Computed values

At the r2SCAN ΔSCF on r2SCAN+rVV10 geometries level, a surface W atom (bonded to 10 W, and to Si and Cl of the adsorbate; 0.1 Å above the adsorbate-free surface's top heavy atom) beside reacted Si(nPr)Cl3 (split into C3H7Si (on W) and 3 × Cl (on W)) on clean (110) surface of tungsten (adsorbate coverage of 0.88 per nm²) (remark: its lab check passed, but had no case like this; other products may be lower) shows a BE(W 4f7/2) relative to the Fermi edge with single-line experimental calibration of 31.24 eV, a ΔE$_B$(W 4f7/2) relative to the substrate line of -0.15 eV, an initial-state contribution to the W 4f7/2 core-level shift relative to the substrate peak of -0.06 eV and a W 4f7/2 final-state shift vs. the substrate line of -0.09 eV.